At the vdW-DF2 level, ordered InP0.25As0.25Sb0.5 (#25) (remark: doubtful: it includes the strain energy of another functional's geometry) shows a relative energy vs. P-4m2 ordering of -3.775 meV atom⁻¹.

At the DFT-PBEsol level, Ga3BP4 (#115) (atomic ordering with Pmm2 symmetry) shows a relative energy vs. P-4m2 ordering of 0.046 meV atom⁻¹.

According to DFT-r2SCAN, BAlPSb (#25) (remark: doubtful) has a relative energy vs. P-4m2 ordering of 36.31 meV atom⁻¹.